First-principles data

SnGeSb4Te8 (#166), at 3 GPa
functional: rev-vdW-DF2
ΔV/V: -6.343 %

KBiTi2O6 (P4/mmm), at 5 GPa
functional: GGA-PBEsol
ΔV/V: -2.483 %